* NpCa3N4 (space group I4/mmm): r²SCAN largest atomic moment 1.04 μB, magnetisation 0.00 T, lead of parallel spins over the best other order -23 meV per magnetic atom
* PtSbTe (space group P2_13): r²SCAN formation energy -0.43 eV/atom
* PdPbF6 (space group R-3): r²SCAN shear modulus 26 GPa, Young's modulus 68 GPa
* ReNiBi2LaO9 (space group P2_1): a learned potential, on a structure that the potential relaxed and DFT didn't volume by a learned potential, on a structure that it relaxed and DFT didn't 13.37 Å³ per atom, formation energy by a learned potential, on a structure that it relaxed and DFT didn't -1.857 eV per atom, energy above rivals by a learned potential, on a structure that it relaxed and DFT didn't 11 meV per atom